Calculated properties

bcc Mo(211) surface with one Ti adatom per surface cell, surface unit cell of area 146 Å² by PBEsol + Boltzmann transport (remark: the same calculation in r2SCAN missed its lab check) -> fraction of drift momentum lost in surface scattering, 1 - p (0 if specular) 0.628, Δρ·d per surface, thick-film limit, averaged over current directions 7.00 μΩ cm nm, resistivity size-effect coefficient per surface, Δρ × t, thick-film limit, transport along [11̄1̄] 6.34 μΩ cm nm, resistivity size-effect coefficient per surface, Δρ × t, thick-film limit, transport along [011̄] 7.65 μΩ cm nm, diffuse electron scattering cross section per defect 29.3 Å², increase in ρt over the clean surface, normalized to 1 defect per nm² 3.27 μΩ cm nm
I4/mmm Pt2Si(112) under a thin melt-quenched SiO2 layer, layer loading 40 atoms per square nanometre, mean of 2 model structures, 137 Å² cell in plane by PBEsol + SOC + Boltzmann transport (remark: the same calculation in r2SCAN missed its lab check on pure metals; a learned potential made the layer) -> fraction of drift momentum lost in surface scattering, 1 - p (0 if specular) 0.893, Δρ·d per surface, thick-film limit, averaged over current directions 27.81 μΩ cm nm, resistivity size-effect coefficient per surface, Δρ × t, thick-film limit, transport along [111̄] 25.74 μΩ cm nm, resistivity size-effect coefficient per surface, Δρ × t, thick-film limit, transport along [11̄0] 29.91 μΩ cm nm
Al-terminated CsCl-type IrAl(111) with a flat, clean surface, primitive surface cell by PBEsol + Boltzmann transport (remark: the same calculation in r2SCAN missed its lab check on pure metals) -> fraction of drift momentum lost in surface scattering, 1 - p (0 if specular) 0.696, thickness-normalized surface resistivity contribution, Δρ·t per surface, thick film 28.60 μΩ cm nm, diffuse scattering fraction 1 - p before relaxation (0 for specular scattering) 0.699, (ρ_film − ρ0)·t/2 for a thick film with two identical, totally diffuse surfaces 41.12 μΩ cm nm
O adsorbed on the Al-terminated (001) surface of θ-CuAl₂ (one atom per cell), surface unit cell of area 144 Å² by LAK + Boltzmann transport (remark: the same calculation in r2SCAN missed its lab check on pure metals) -> fraction of drift momentum lost in surface scattering, 1 - p (0 if specular) 0.319, thickness-normalized surface resistivity contribution, Δρ·t per surface, thick film 6.46 μΩ cm nm, diffuse electron scattering cross section per defect 20.1 Å², increase in ρt over the clean surface, normalized to 1 defect per nm² 4.07 μΩ cm nm
fcc Cu(100) with one adsorbed F atom per cell, 102 Å² surface cell by r2SCAN + Boltzmann transport (remark: this method missed its lab check) -> fraction of drift momentum lost in surface scattering, 1 - p (0 if specular) 0.163, thickness-normalized surface resistivity contribution, Δρ·t per surface, thick film 1.86 μΩ cm nm, diffuse electron scattering cross section per defect 16.0 Å², increase in ρt over the clean surface, normalized to 1 defect per nm² 1.82 μΩ cm nm
thin melt-quenched IrO₂ film on fcc Ir(111), layer loading 41 atoms per square nanometre, mean of 2 model structures, 102 Å² cell in plane by PBEsol + SOC + Boltzmann transport (remark: the same calculation in r2SCAN missed its lab check; a learned potential made the layer) -> fraction of drift momentum lost in surface scattering, 1 - p (0 if specular) 0.823, thickness-normalized surface resistivity contribution, Δρ·t per surface, thick film 5.13 μΩ cm nm
clean, atomically flat CsCl-type RuAl(211) surface, minimal surface repeat unit by LAK + Boltzmann transport (remark: the same calculation in r2SCAN missed its lab check on pure metals) -> fraction of drift momentum lost in surface scattering, 1 - p (0 if specular) 0.759, Δρ·d per surface, thick-film limit, averaged over current directions 8.38 μΩ cm nm, resistivity size-effect coefficient per surface, Δρ × t, thick-film limit, transport along [011̄] 7.37 μΩ cm nm, resistivity size-effect coefficient per surface, Δρ × t, thick-film limit, transport along [11̄1̄] 9.38 μΩ cm nm, diffuse scattering fraction 1 - p before relaxation (0 for specular scattering) 0.791, (ρ_film − ρ0)·t/2 for a thick film with two identical, totally diffuse surfaces 11.03 μΩ cm nm
thin melt-quenched Ru film on MnP-structured NiSi(010), layer loading 30 atoms per square nanometre, mean of 2 model structures, 114 Å² cell in plane by LAK + Boltzmann transport (remark: the same calculation in r2SCAN missed its lab check on pure metals; a learned potential made the layer; so thin a layer can crystallize, which makes the result depend on the cell) -> fraction of drift momentum lost in surface scattering, 1 - p (0 if specular) 0.832, Δρ·d per surface, thick-film limit, averaged over current directions 18.10 μΩ cm nm, resistivity size-effect coefficient per surface, Δρ × t, thick-film limit, transport along [100] 14.04 μΩ cm nm, resistivity size-effect coefficient per surface, Δρ × t, thick-film limit, transport along [001] 22.15 μΩ cm nm
Pnma Rh2Si(010) roughened by 0.5 monolayer of its own atoms on random lattice sites, configurational average (2 samples), supercell area A = 80 Å² by LAK + Boltzmann transport (remark: the same calculation in r2SCAN missed its lab check on pure metals; a wider cell would probably scatter more) -> fraction of drift momentum lost in surface scattering, 1 - p (0 if specular) 0.709, Δρ·d per surface, thick-film limit, averaged over current directions 16.99 μΩ cm nm, resistivity size-effect coefficient per surface, Δρ × t, thick-film limit, transport along [100] 22.54 μΩ cm nm, resistivity size-effect coefficient per surface, Δρ × t, thick-film limit, transport along [001] 11.44 μΩ cm nm
hcp Ru(10-10) roughened by 0.5 monolayer of its own atoms on random lattice sites, mean of 2 samples, cut with its top layer 0.78 Å above the next, 92 Å² surface cell by PBEsol + Boltzmann transport (remark: the same calculation in r2SCAN missed its lab check) -> fraction of drift momentum lost in surface scattering, 1 - p (0 if specular) 0.831, Δρ·d per surface, thick-film limit, averaged over current directions 5.63 μΩ cm nm, resistivity size-effect coefficient per surface, Δρ × t, thick-film limit, transport along [12̄10] 7.79 μΩ cm nm, resistivity size-effect coefficient per surface, Δρ × t, thick-film limit, transport along [0001] 3.49 μΩ cm nm
CsCl-type ScAl(110) with a flat, clean surface, 128 Å² surface cell by PBEsol + Boltzmann transport (remark: the same calculation in r2SCAN missed its lab check on pure metals; the bare face reconstructs in this cell) -> fraction of drift momentum lost in surface scattering, 1 - p (0 if specular) 0.045, Δρ·d per surface, thick-film limit, averaged over current directions 1.72 μΩ cm nm, resistivity size-effect coefficient per surface, Δρ × t, thick-film limit, transport along [001] 0.56 μΩ cm nm, resistivity size-effect coefficient per surface, Δρ × t, thick-film limit, transport along [11̄0] 2.82 μΩ cm nm, diffuse scattering fraction 1 - p before relaxation (0 for specular scattering) 0.025, (ρ_film − ρ0)·t/2 for a thick film with two identical, totally diffuse surfaces 37.96 μΩ cm nm
D022 Al3Hf(112) with one adsorbed N atom per cell, surface unit cell of area 116 Å² by PBEsol + SOC + Boltzmann transport (remark: the same calculation in r2SCAN missed its lab check on pure metals) -> fraction of drift momentum lost in surface scattering, 1 - p (0 if specular) 0.900, Δρ·d per surface, thick-film limit, averaged over current directions 24.06 μΩ cm nm, resistivity size-effect coefficient per surface, Δρ × t, thick-film limit, transport along [111̄] 29.95 μΩ cm nm, resistivity size-effect coefficient per surface, Δρ × t, thick-film limit, transport along [11̄0] 18.16 μΩ cm nm, diffuse electron scattering cross section per defect 21.1 Å², increase in ρt over the clean surface, normalized to 1 defect per nm² 5.63 μΩ cm nm
Si-terminated fluorite NiSi2(111) with a flat, clean surface, cleaved so that the top layer lies 1.55 Å above the next layer, (Si), 1×1 cell by r2SCAN + Boltzmann transport (remark: this method missed its lab check on pure metals) -> fraction of drift momentum lost in surface scattering, 1 - p (0 if specular) 0.512, thickness-normalized surface resistivity contribution, Δρ·t per surface, thick film 15.53 μΩ cm nm, diffuse scattering fraction 1 - p before relaxation (0 for specular scattering) 0.512, (ρ_film − ρ0)·t/2 for a thick film with two identical, totally diffuse surfaces 30.32 μΩ cm nm
Si-terminated fluorite CoSi2(100) with 15.9 O atoms per nm², deposited at random and annealed, mean of 2 samples, 113 Å² surface cell by PBEsol + Boltzmann transport (remark: the same calculation in r2SCAN missed its lab check on pure metals; the bare face reconstructs in this cell) -> fraction of drift momentum lost in surface scattering, 1 - p (0 if specular) 0.812, thickness-normalized surface resistivity contribution, Δρ·t per surface, thick film 13.42 μΩ cm nm
TiN-capped RhSi(010) in the MnP structure, thin cap generated by melt-quench, layer loading 44 atoms per square nanometre, mean of 2 model structures, 142 Å² cell in plane by LAK + Boltzmann transport (remark: the same calculation in r2SCAN missed its lab check on pure metals; a learned potential made the layer; so thin a layer can crystallize, which makes the result depend on the cell) -> fraction of drift momentum lost in surface scattering, 1 - p (0 if specular) 0.795, Δρ·d per surface, thick-film limit, averaged over current directions 161.26 μΩ cm nm, resistivity size-effect coefficient per surface, Δρ × t, thick-film limit, transport along [100] 289.07 μΩ cm nm, resistivity size-effect coefficient per surface, Δρ × t, thick-film limit, transport along [001] 34.20 μΩ cm nm
thin melt-quenched Si₃N₄ film on fcc Al(111), layer loading 51 atoms per square nanometre, mean of 2 model structures, 111 Å² cell in plane by LAK + Boltzmann transport (remark: the same calculation in r2SCAN missed its lab check; a learned potential made the layer) -> fraction of drift momentum lost in surface scattering, 1 - p (0 if specular) 0.908, thickness-normalized surface resistivity contribution, Δρ·t per surface, thick film 8.77 μΩ cm nm
bcc W(110) surface with one Cl adatom per surface cell, surface unit cell of area 114 Å² by PBEsol + SOC + Boltzmann transport (remark: the same calculation in r2SCAN missed its lab check) -> fraction of drift momentum lost in surface scattering, 1 - p (0 if specular) 0.205, Δρ·d per surface, thick-film limit, averaged over current directions 3.24 μΩ cm nm, resistivity size-effect coefficient per surface, Δρ × t, thick-film limit, transport along [001] 2.96 μΩ cm nm, resistivity size-effect coefficient per surface, Δρ × t, thick-film limit, transport along [11̄0] 3.53 μΩ cm nm, diffuse electron scattering cross section per defect 15.7 Å², increase in ρt over the clean surface, normalized to 1 defect per nm² 2.48 μΩ cm nm
Al-terminated L12 Al3Sc(100) under a thin melt-quenched SiO2 layer, layer of 38 atoms per nm², mean of 2 samples, 134 Å² surface cell by PBEsol + Boltzmann transport (remark: the same calculation in r2SCAN missed its lab check on pure metals; a learned potential made the layer) -> fraction of drift momentum lost in surface scattering, 1 - p (0 if specular) 0.694, thickness-normalized surface resistivity contribution, Δρ·t per surface, thick film 18.47 μΩ cm nm
P21/m AuAl(010) roughened by 0.5 monolayer of its own atoms on random lattice sites, mean of 2 samples, 160 Å² surface cell, cell with β = 92° by r2SCAN + Boltzmann transport (remark: this method missed its lab check on pure metals; a wider cell would probably scatter more) -> fraction of drift momentum lost in surface scattering, 1 - p (0 if specular) 0.713, Δρ·d per surface, thick-film limit, averaged over current directions 14.60 μΩ cm nm, resistivity size-effect coefficient per surface, Δρ × t, thick-film limit, transport along [100] 18.66 μΩ cm nm, added resistivity times thickness per surface of a thick film (current perpendicular to [100]) 10.55 μΩ cm nm
Si-terminated fluorite CoSi2(111) under a thin melt-quenched TaN layer, 44 at./nm² overlayer, 2-sample average, terminating plane 0.77 Å above the next (Co) plane as cut, in-plane cell area 147 Å² by r2SCAN + Boltzmann transport (remark: this method missed its lab check on pure metals; a learned potential made the layer) -> fraction of drift momentum lost in surface scattering, 1 - p (0 if specular) 0.740, thickness-normalized surface resistivity contribution, Δρ·t per surface, thick film 13.98 μΩ cm nm
CsCl-type NiAl(110) with an ordered adlayer of one H atom per primitive surface cell, primitive surface cell by r2SCAN + Boltzmann transport (remark: this method missed its lab check on pure metals; the layer's order was imposed; the layer has no moiré or disorder to scatter from) -> fraction of drift momentum lost in surface scattering, 1 - p (0 if specular) 0.807, Δρ·d per surface, thick-film limit, averaged over current directions 11.17 μΩ cm nm, resistivity size-effect coefficient per surface, Δρ × t, thick-film limit, transport along [001] 7.71 μΩ cm nm, resistivity size-effect coefficient per surface, Δρ × t, thick-film limit, transport along [11̄0] 14.63 μΩ cm nm
face-centered cubic Rh(111) with one adsorbed Ru atom in each surface cell, surface unit cell of area 100 Å² by r2SCAN + Boltzmann transport (remark: this method missed its lab check) -> fraction of drift momentum lost in surface scattering, 1 - p (0 if specular) 0.844, thickness-normalized surface resistivity contribution, Δρ·t per surface, thick film 4.38 μΩ cm nm, diffuse electron scattering cross section per defect 21.1 Å², increase in ρt over the clean surface, normalized to 1 defect per nm² 1.09 μΩ cm nm
D022 Al3Hf(112) under a thin melt-quenched TiN layer, layer loading 45 atoms per square nanometre, mean of 2 model structures, 116 Å² cell in plane by r2SCAN + Boltzmann transport (remark: this method missed its lab check on pure metals; a learned potential made the layer; so thin a layer can crystallize, which makes the result depend on the cell) -> fraction of drift momentum lost in surface scattering, 1 - p (0 if specular) 0.893, Δρ·d per surface, thick-film limit, averaged over current directions 23.68 μΩ cm nm, resistivity size-effect coefficient per surface, Δρ × t, thick-film limit, transport along [111̄] 28.58 μΩ cm nm, resistivity size-effect coefficient per surface, Δρ × t, thick-film limit, transport along [11̄0] 18.78 μΩ cm nm
C54 TiSi2(001) with 8.3 F atoms per nm², deposited at random and annealed, mean of 2 samples, 157 Å² surface cell, with a the shortest axis and c the longest by r2SCAN + Boltzmann transport (remark: this method missed its lab check on pure metals; the bare face reconstructs in this cell) -> fraction of drift momentum lost in surface scattering, 1 - p (0 if specular) 0.574, Δρ·d per surface, thick-film limit, averaged over current directions 9.43 μΩ cm nm, resistivity size-effect coefficient per surface, Δρ × t, thick-film limit, transport along [100] 10.32 μΩ cm nm, resistivity size-effect coefficient per surface, Δρ × t, thick-film limit, transport along [010] 8.53 μΩ cm nm
Ru/Ir(111) interface with fcc Ir and a thin melt-quenched Ru layer, layer loading 31 atoms per square nanometre, mean of 2 model structures, 102 Å² cell in plane by r2SCAN + Boltzmann transport (remark: this method missed its lab check; a learned potential made the layer; so thin a layer can crystallize, which makes the result depend on the cell) -> fraction of drift momentum lost in surface scattering, 1 - p (0 if specular) 0.488, thickness-normalized surface resistivity contribution, Δρ·t per surface, thick film 2.86 μΩ cm nm
fcc Ir(100) with one adsorbed Cl atom per cell, 118 Å² surface cell by PBEsol + Boltzmann transport (remark: the same calculation in r2SCAN missed its lab check) -> fraction of drift momentum lost in surface scattering, 1 - p (0 if specular) 0.413, thickness-normalized surface resistivity contribution, Δρ·t per surface, thick film 3.03 μΩ cm nm, diffuse electron scattering cross section per defect 17.7 Å², increase in ρt over the clean surface, normalized to 1 defect per nm² 1.30 μΩ cm nm
Al-terminated C2/m CuAl(001) with one adsorbed F atom per cell, cut with its top layer 0.22 Å above the next (Al) layer, termination variant 1, 146 Å² surface cell, cell with β = 125° by r2SCAN + Boltzmann transport (remark: this method missed its lab check on pure metals; the bare face reconstructs in this cell) -> fraction of drift momentum lost in surface scattering, 1 - p (0 if specular) 0.599, Δρ·d per surface, thick-film limit, averaged over current directions 14.04 μΩ cm nm, resistivity size-effect coefficient per surface, Δρ × t, thick-film limit, transport along [010] 10.19 μΩ cm nm, resistivity size-effect coefficient per surface, Δρ × t, thick-film limit, transport along [100] 17.87 μΩ cm nm, diffuse electron scattering cross section per defect 4.5 Å², increase in ρt over the clean surface, normalized to 1 defect per nm² 1.07 μΩ cm nm
SiC-capped RhAl(110) in the CsCl structure, thin cap generated by melt-quench, layer loading 44 atoms per square nanometre, mean of 2 model structures, 100 Å² cell in plane by r2SCAN + Boltzmann transport (remark: this method missed its lab check on pure metals; a learned potential made the layer; a wider cell would probably scatter more) -> fraction of drift momentum lost in surface scattering, 1 - p (0 if specular) 0.609, Δρ·d per surface, thick-film limit, averaged over current directions 17.24 μΩ cm nm, resistivity size-effect coefficient per surface, Δρ × t, thick-film limit, transport along [001] 22.44 μΩ cm nm, resistivity size-effect coefficient per surface, Δρ × t, thick-film limit, transport along [11̄0] 12.04 μΩ cm nm
Pnma Ru2Si(010) with a flat, clean surface, primitive surface cell by r2SCAN + Boltzmann transport (remark: this method missed its lab check on pure metals) -> fraction of drift momentum lost in surface scattering, 1 - p (0 if specular) 0.472, Δρ·d per surface, thick-film limit, averaged over current directions 17.64 μΩ cm nm, resistivity size-effect coefficient per surface, Δρ × t, thick-film limit, transport along [100] 14.26 μΩ cm nm, resistivity size-effect coefficient per surface, Δρ × t, thick-film limit, transport along [001] 20.88 μΩ cm nm, diffuse scattering fraction 1 - p before relaxation (0 for specular scattering) 0.489, (ρ_film − ρ0)·t/2 for a thick film with two identical, totally diffuse surfaces 37.35 μΩ cm nm
hafnium-terminated CrB-type HfAl(010) with an atomically flat, uncontaminated surface, cleaved so that the top layer lies 1.00 Å above the next layer, (Al), 1×1 cell by r2SCAN + Boltzmann transport (remark: this method missed its lab check on pure metals) -> fraction of drift momentum lost in surface scattering, 1 - p (0 if specular) 0.078, Δρ·d per surface, thick-film limit, averaged over current directions 1.51 μΩ cm nm, resistivity size-effect coefficient per surface, Δρ × t, thick-film limit, transport along [100] 0.36 μΩ cm nm, resistivity size-effect coefficient per surface, Δρ × t, thick-film limit, transport along [001] 2.65 μΩ cm nm, diffuse scattering fraction 1 - p before relaxation (0 for specular scattering) 0.060, (ρ_film − ρ0)·t/2 for a thick film with two identical, totally diffuse surfaces 19.24 μΩ cm nm
fcc Al(111) roughened by 0.75 monolayer of its own atoms on random lattice sites, mean of 2 samples, 111 Å² surface cell by LAK + Boltzmann transport (remark: the same calculation in r2SCAN missed its lab check) -> fraction of drift momentum lost in surface scattering, 1 - p (0 if specular) 0.898, thickness-normalized surface resistivity contribution, Δρ·t per surface, thick film 8.68 μΩ cm nm
L12 Al3Lu(111) with a flat, clean surface, primitive surface cell by PBEsol + Boltzmann transport (remark: the same calculation in r2SCAN missed its lab check on pure metals) -> fraction of drift momentum lost in surface scattering, 1 - p (0 if specular) 0.641, thickness-normalized surface resistivity contribution, Δρ·t per surface, thick film 13.58 μΩ cm nm, diffuse scattering fraction 1 - p before relaxation (0 for specular scattering) 0.657, (ρ_film − ρ0)·t/2 for a thick film with two identical, totally diffuse surfaces 21.19 μΩ cm nm